DFT results

NiAl [Pm-3m], randomly placed Ru atoms on Ni sites, 11.8 per 100 lattice sites, or 24% of the Ni sites by r2SCAN on PBEsol geometries → density of states at the Fermi level 0.42 states/(eV atom)
triniobium aluminide (Nb3Al) [#223], unsupported 0.64-nm-thick nanosheet with (110) faces, made, 7 atomic layers thick, Nb surface and Al subsurface layers on each side, 0.92 Å apart before relaxation by RPBE on rescaled r2SCAN geometries → density of states at the Fermi level 0.913 states/(eV atom)
titanium disilicide (TiSi2) [#70], randomly distributed substitutional Zr on Ti sites, c = 11.9/100 per lattice site, or 36% relative to Ti sites only by r2SCAN on PBEsol geometries → density of states at the Fermi level 0.34 states/(eV atom)
tantalum carbide (TaC) [#225], unsupported 2.97-nm-thick nanosheet with (111) faces, made, 23 atomic layers, symmetric Ta termination by RPBE on rescaled r2SCAN geometries → density of states at the Fermi level 0.364 states/(eV atom)
ditantalum nitride (Ta2N) [#164], freestanding 1.15-nm-diameter nanowire oriented along the [2-1-10] direction, modeled as a periodic Ta16N8 cell of 24 atoms by DFT-r2SCAN (remark: magnetic here, unlike the bulk, perhaps spuriously) → density of states at the Fermi level 0.476 states/(eV atom)
Ni3Al [Pm-3m], antisite disorder, long-range order parameter 0.90, where 1 is ordered and 0 random, begun with parallel moments by DFT-PBEsol (remark: any ferromagnetism of this host is weak, and may not be real) → density of states at the Fermi level 0.95 states/(eV atom), E − E_perfect per atom 0.021 eV per atom
tantalum nitride (TaN) [#225], unsupported 2.92-nm-thick nanosheet with (111) faces, made, 23 atomic layers, symmetric Ta termination by PBEsol + non-self-consistent spin-orbit coupling on rescaled r2SCAN geometries → density of states at the Fermi level 0.381 states/(eV atom)
Os2Al3 [#139], freestanding 1.06-nm-diameter nanowire oriented along the [100] direction, modeled as a periodic Al12Os8 cell of 20 atoms by RPBE on rescaled r2SCAN geometries (remark: functionals differ widely on its moments) → density of states at the Fermi level 0.641 states/(eV atom)
tantalum (Ta) [#229], randomly distributed substitutional Ti on Ta sites, 25.0 defects per 100 lattice sites by r2SCAN on PBEsol geometries → density of states at the Fermi level 1.5 states/(eV atom)
tungsten (W) [#229], randomly distributed substitutional Pd on W sites, 3.0 defects per 100 lattice sites by r2SCAN on PBEsol geometries → density of states at the Fermi level 0.46 states/(eV atom)
ScAl [#221], freestanding 0.76-nm-diameter nanowire oriented along the [100] direction, modeled as a periodic Al4Sc4 cell of 8 atoms by DFT-r2SCAN (remark: magnetic here, unlike the bulk, perhaps spuriously; a lower magnetic state may have been missed) → density of states at the Fermi level 0.536 states/(eV atom)
Rh [Fm-3m], randomly placed Ga atoms on Rh sites, 2.9 per 100 lattice sites by LDA on PBEsol geometries → density of states at the Fermi level 1.2 states/(eV atom)